At the r²SCAN level, a (0001)-oriented surface of PdAu8Zn6 (space group R-3) (10.6 Å thick) shows a mean nearest-neighbour distance of 2.532 Å, a slab thickness d between the centres of the outermost atoms of 8.399 Å and a shortest interatomic distance of 2.467 Å.